DFT results

We ran r2SCAN shifted to the HSE06 gap on orthorhombic Li2BaSbH (space group Cmcm, No. 63) and found that its zero-frequency electronic refractive index is 2.75, its electronic contribution to the dielectric constant is 7.57, its refractive index n (λ = 589 nm) is 3.30, its long-wavelength birefringence is 0.114, its 589 nm birefringence is 0.500 and its lowest photon energy with direct absorption coefficient α_dir ≥ 1 μm⁻¹ is 1.68 eV. We ran r2SCAN shifted to the HSE06 gap on KTP-type KGeO(PO4) and found that its zero-frequency electronic refractive index is 1.65, its electronic contribution to the dielectric constant is 2.73, its refractive index n (λ = 589 nm) is 1.67, its long-wavelength birefringence is 0.004, its 589 nm birefringence is 0.005 and its Abbe's number is 69. In the lab, KGeO(PO4) (Pna21) shows a refractive index of 1.6732 (at 589 nm, greatest principal value). When rhombohedral C6H12PN3 (space group R3m, No. 160) is calculated with r2SCAN+rVV10 shifted to the HSE06 gap, the zero-frequency electronic refractive index is 1.75, the electronic contribution to the dielectric constant is 3.06, the refractive index n (λ = 589 nm) is 1.77, the long-wavelength birefringence is 0.039, the 589 nm birefringence is 0.043 and the Abbe's number is 41. When tetragonal potassium sodium indium chloride KNaIn2Cl8 (space group I-4, No. 82) is calculated with r2SCAN+rVV10 shifted to the HSE06 gap, the zero-frequency electronic refractive index is 1.72, the electronic contribution to the dielectric constant is 2.95, the refractive index n (λ = 589 nm) is 1.74, the long-wavelength birefringence is 0.024, the 589 nm birefringence is 0.027 and the Abbe's number is 36. When monoclinic sodium lead scandium chloride NaPb2ScCl8 (space group P2/m, No. 10) is calculated with r2SCAN+rVV10 shifted to the HSE06 gap, the zero-frequency electronic refractive index is 1.90, the electronic contribution to the dielectric constant is 3.62, the refractive index n (λ = 589 nm) is 1.96, the long-wavelength birefringence is 0.014, the 589 nm birefringence is 0.012 and the Abbe's number is 23. When tetragonal cesium potassium lithium telluride CsKLi2Te2 (space group P4mm, No. 99) is calculated with r2SCAN+rVV10 shifted to the HSE06 gap, the zero-frequency electronic refractive index is 2.12, the electronic contribution to the dielectric constant is 4.48, the refractive index n (λ = 589 nm) is 2.25, the long-wavelength birefringence is 0.006, the 589 nm birefringence is 0.009 and the Abbe's number is 11. When orthorhombic K2SrCu(NO2)6 (space group Fmmm, No. 69) is calculated with r2SCAN shifted to the HSE06 gap, the zero-frequency electronic refractive index is 1.69, the electronic contribution to the dielectric constant is 2.84, the refractive index n (λ = 589 nm) is 1.73, the long-wavelength birefringence is 0.075, the 589 nm birefringence is 0.094 and the Abbe's number is 17. We ran r2SCAN shifted to the HSE06 gap on Ca2InVO6 (space group P21/c) and found that its zero-frequency electronic refractive index is 2.29, its electronic contribution to the dielectric constant is 5.25, its refractive index n (λ = 589 nm) is 2.44, its long-wavelength birefringence is 0.030, its 589 nm birefringence is 0.043 and its Abbe's number is 10. We ran r2SCAN shifted to the HSE06 gap on hexagonal KNpO2(CO3) (space group P6_3/mmc, No. 194) and found that its zero-frequency electronic refractive index is 1.70, its electronic contribution to the dielectric constant is 2.90, its refractive index n (λ = 589 nm) is 1.72, its long-wavelength birefringence is 0.144, its 589 nm birefringence is 0.148 and its Abbe's number is 65. When monoclinic lithium strontium rhenium nitride LiSr2ReN4 (space group P2_1/m, No. 11) is calculated with r2SCAN shifted to the HSE06 gap, the zero-frequency electronic refractive index is 2.34, the electronic contribution to the dielectric constant is 5.48, the refractive index n (λ = 589 nm) is 2.46, the long-wavelength birefringence is 0.062, the 589 nm birefringence is 0.073 and the Abbe's number is 14. When monoclinic NaLu(SeO4)2 (space group C2/m, No. 12) is calculated with r2SCAN shifted to the HSE06 gap, the zero-frequency electronic refractive index is 1.67, the electronic contribution to the dielectric constant is 2.80, the refractive index n (λ = 589 nm) is 1.69, the long-wavelength birefringence is 0.033, the 589 nm birefringence is 0.034 and the Abbe's number is 53. We ran r2SCAN shifted to the HSE06 gap on Gd(OH)S (space group P21/m) and found that its zero-frequency electronic refractive index is 2.13, its electronic contribution to the dielectric constant is 4.56, its refractive index n (λ = 589 nm) is 2.21, its long-wavelength birefringence is 0.185, its 589 nm birefringence is 0.220 and its Abbe's number is 21. We ran r2SCAN shifted to the HSE06 gap on orthorhombic calcium iron nitride Ca3Fe2N4 (space group Imm2, No. 44) and found that its zero-frequency electronic refractive index is 2.51, its electronic contribution to the dielectric constant is 6.30, its refractive index n (λ = 589 nm) is 2.89, its long-wavelength birefringence is 0.694, its 589 nm birefringence is 0.909 and its lowest photon energy with direct absorption coefficient α_dir ≥ 1 μm⁻¹ is 2.22 eV. We ran r2SCAN+rVV10 shifted to the HSE06 gap on triclinic PdSb2F12 (space group P-1, No. 2) and found that its zero-frequency electronic refractive index is 1.55, its electronic contribution to the dielectric constant is 2.40, its refractive index n (λ = 589 nm) is 1.58, its long-wavelength birefringence is 0.079, its 589 nm birefringence is 0.110 and its Abbe's number is 16. When tetragonal barium zirconium titanium oxide Ba4Zr3TiO12 (space group I4mm, No. 107) is calculated with r2SCAN shifted to the HSE06 gap, the zero-frequency electronic refractive index is 2.09, the electronic contribution to the dielectric constant is 4.36, the refractive index n (λ = 589 nm) is 2.14, the long-wavelength birefringence is 0.004, the 589 nm birefringence is 0.005 and the Abbe's number is 30. When Ca5SeS4 (space group C2/m) is calculated with r2SCAN shifted to the HSE06 gap, the zero-frequency electronic refractive index is 2.15, the electronic contribution to the dielectric constant is 4.64, the refractive index n (λ = 589 nm) is 2.24, the long-wavelength birefringence is 0.001, the 589 nm birefringence is 0.001 and the Abbe's number is 19.